Crystal; Space group; System; Method; Remark; Result; measured
MnReS4; P-1; -; PBE+D3(BJ); -; volume 16.8 Å³/atom; -
W2Mo (10-10); P-3m1; 11.6 Å thick; DFT (PBEsol); -; density of states within about 0.2 eV of the Fermi level 0.664 states/eV per atom; -
Ti2NbMoN4; P3m1; -; DFT (PBE); -; density of states within about 0.4 eV of the Fermi level 0.547 states/eV per atom; -
rock-salt AgCl (001); Fm-3m; 14.0 Å thick; DFT (r2SCAN); -; electron affinity 4.20 eV; AgCl (Fm-3m): electron affinity 3 eV
CdZnSiO4; I2_12_12_1; substitutional indium on the silicon site (In_Si), substituted fraction x = 1/4; MACE-MPA-0 (machine-learned potential); -; substitution energy 5.82 eV; -
Bi4SeTe5; -; neutral Te vacancy (site 1 of 3) in a sheet, 20-atom cell; DFT (PBE); doubtful; electron affinity 4.22 eV; -
InAl2N3; P3m1; (11-20) surface, 4.9 Å film; PBE+D3; -; electron affinity 4.12 eV; -
ZrTi2N3; Immm; (010) surface, 4.4 Å film; DFT (PBE); -; density of states within about 0.2 eV of the Fermi level 0.547 states/eV per atom; -
Cd3In (010); Immm; 5.5 Å thick; DFT (PBEsol); -; density of states within about 0.2 eV of the Fermi level 0.397 states/eV per atom; -
Hf6C5; C2/m; substitutional chlorine on the carbon site (Cl_C) (site 3 of 3), with 20% chlorine; DFT (r2SCAN); -; density of states within about 0.4 eV of the Fermi level 0.297 states/eV per atom; -
SnHfO3; R-3; -; r2SCAN+rVV10; -; volume 16.9 Å³/atom; -
CdI2-type PtSe2; -; two-dimensional crystal, thickness of 3 layers; DFT-LDA; doubtful; density of states within about 0.2 eV of the Fermi level 0.192 states/eV per atom; -
Sn2CGe (11-20); R3m; 7.9 Å thick; DFT (PBEsol); -; electron affinity 4.01 eV; -
B33 ZrNi; Cmcm; (001) surface, 12.2 Å film; DFT (PBEsol); -; calculated band gap 0.00 eV; bulk ZrNi (CrB type, Cmcm): band gap 0 eV (a metal, no gap)
MoPb2 (0001); P6_422; 7.6 Å thick; DFT (PBEsol); -; surface energy 0.35 J/m2; -
Sn2CdSeTe2; P3m1; substitutional phosphorus on the selenium site (P_Se), substituted fraction x = 1/4; DFT (PBEsol); -; substitution energy 1.15 eV; -
NaCrSe2 (11-20); R-3m; 3.7 Å thick; DFT-LDA; -; surface energy 0.61 J/m2; -
A15 Nb3Bi; -; -; DFT (r2SCAN); -; volume 19.2 Å³/atom; -
PdPtSe2S2; P-1; -; rev-vdW-DF2; -; calculated smallest direct gap 0.716 eV; -
CdCl2; R-3m; -; GLLB-SC; -; mean electron effective mass 0.43 m_e; -
Be2SiGeAs4; I-4; -; DFT (PBE); -; "longitudinal speed of sound in a polycrystal 5.761 km/s; transverse speed of sound in a polycrystal 3.525 km/s; elastic Debye temperature 428.1 K"; -
ZrCu2Cd; Fm-3m; substitutional gold on the copper site (Au_Cu), substituted fraction x = 1/16; DFT (PBE); -; "lattice constant a 6.433 Å; mean distance from the doped site to its 8 nearest neighbours 2.845 Å; change in volume per atom 1.328 %"; -
Na3Ag2F5; Immm; (010) surface, 9.7 Å film; DFT (PBE); -; surface energy 0.21 J/m2; -
In2TeS (100); Pmn2_1; 8.5 Å thick; DFT (PBE); -; ionization energy 5.31 eV; -